First-principles data

harmonic transition-state theory on rev-vdW-DF2 gives BH2(ads) → BH(ads) + H(ads) on the Ru(10-15) surface (remark: this method missed its lab check on barriers) a log10 of the forward rate coefficient in s⁻¹ at 200 °C of 11.8, a log10 of the forward rate coefficient in s⁻¹ at 300 °C of 12.1, a log10 of the forward rate coefficient in s⁻¹ at 400 °C of 12.3 and a log10(k_rev/s⁻¹) at 300 °C, per site at unit coverages of 9.9. harmonic transition-state theory on optB88-vdW//rev-vdW-DF2 gives the dissociation of adsorbed Al(CH3)I2 into adsorbed AlI2 and CH3 on the Al-terminated Al3Ta(110) surface (remark: the same calculation in rev-vdW-DF2 missed its lab check on barriers; the saddle has no imaginary mode on a rigid slab) a log10 of the forward rate coefficient in s⁻¹ at 200 °C of 5.2, a log10 of the forward rate coefficient in s⁻¹ at 300 °C of 6.5, a log10 of the forward rate coefficient in s⁻¹ at 400 °C of 7.4, a log10(k_rev/s⁻¹) at 300 °C, per site at unit coverages of 9.8 and a log10 of the reactive sticking probability at 300 °C of 0.0. harmonic transition-state theory on r²SCAN+rVV10//rev-vdW-DF2 gives the reaction Cu(P(CH3)3)(Cp)* → Cu(cyclo[CCHCHCHCH])(P(CH3)3)* + H* on Al-terminated θ-CuAl2(001) (remark: the same calculation in rev-vdW-DF2 missed its lab check on barriers) a log10 of the forward rate coefficient in s⁻¹ at 200 °C of 4.2, a log10 of the forward rate coefficient in s⁻¹ at 300 °C of 5.8, a log10 of the forward rate coefficient in s⁻¹ at 400 °C of 6.9, a log10(k_rev/s⁻¹) at 300 °C, per site at unit coverages of 3.3 and a log10 of the reactive sticking probability at 300 °C of 0.0. harmonic transition-state theory on RPBE//rev-vdW-DF2 predicts that CH3O(ads) → CH3(ads) + O(ads) on the Mo(110) surface (remark: a stray imaginary mode, so a lower structure may lie near) has a log10 of the forward rate coefficient in s⁻¹ at 200 °C of 2.4, a log10 of the forward rate coefficient in s⁻¹ at 300 °C of 4.5, a log10 of the forward rate coefficient in s⁻¹ at 400 °C of 5.9 and a log10(k_rev/s⁻¹) at 300 °C, per site at unit coverages of -8.3. harmonic transition-state theory on optB88-vdW//rev-vdW-DF2 gives the elementary step Ti(C2H5)I3(ads) + H(ads) → TiI3(ads) + C2H6(ads) on the Al-terminated (110) surface of Al3Ti (remark: the same calculation in rev-vdW-DF2 missed its lab check on barriers) a base-10 logarithm of the per-site forward rate constant in s⁻¹ at 200 °C and unit coverages of 3.7, a base-10 logarithm of the per-site forward rate constant in s⁻¹ at 300 °C and unit coverages of 5.5, a base-10 logarithm of the per-site forward rate constant in s⁻¹ at 400 °C and unit coverages of 6.8 and a log10(k_rev/s⁻¹) at 300 °C, per site at unit coverages of -0.9. harmonic transition-state theory on optB88-vdW//rev-vdW-DF2 predicts that the reaction Si2Cl6* → SiCl2SiCl3* + Cl* on Si-terminated tetragonal MoSi2(112) precovered with 9.7 O per nm² (1.24 nm² cell) (remark: the same calculation in rev-vdW-DF2 missed its lab check on clean surfaces' barriers; the surface itself rearranges; the layer rearranges into a lower form than its reference; the layer has a lower arrangement that the search missed; counts from the reactant's rearranged layer; the search may have missed a lower arrangement of the layer; may include a further rebuilding of the surface; the barrier may be too low, as DFT didn't follow the whole path) has a log10 of the forward rate coefficient in s⁻¹ at 200 °C of 2.7, a log10 of the forward rate coefficient in s⁻¹ at 300 °C of 4.5, a log10 of the forward rate coefficient in s⁻¹ at 400 °C of 5.8 and a log10(k_rev/s⁻¹) at 300 °C, per site at unit coverages of -6.3. harmonic transition-state theory on RPBE//rev-vdW-DF2 predicts that the reaction Hf(HN(CH3)2)(N(CH3)2)N* → Hf(N(CH3)2)N* + HN(CH3)2* on Hf/N-terminated HfN(100) (remark: the program warned about an electronic state) has a log10 of the forward rate coefficient in s⁻¹ at 200 °C of 0.3, a log10 of the forward rate coefficient in s⁻¹ at 300 °C of 2.3, a log10 of the forward rate coefficient in s⁻¹ at 400 °C of 3.7 and a log10(k_rev/s⁻¹) at 300 °C, per site at unit coverages of 7.8. harmonic transition-state theory on optB88-vdW//rev-vdW-DF2 predicts that Al(CH3)3I* → Al(CH3)2I* + CH3* on Cu(111) (remark: the same calculation in rev-vdW-DF2 missed its lab check on barriers; an adsorbate has partly split) has a log10 of the forward rate coefficient in s⁻¹ at 200 °C of 3.3, a log10 of the forward rate coefficient in s⁻¹ at 300 °C of 4.8 and a log10 of the forward rate coefficient in s⁻¹ at 400 °C of 5.8.